Q: What does PBE0-D3(BJ)//ωB97X-D3(BJ) give for gaseous ZnMe(NEtMe) (name: (ethylmethylamido)(methyl)zinc) (remark: not checked against measurements)?
A: The vertical ionization energy is 7.31 eV and the adiabatic ionization energy is 7.11 eV.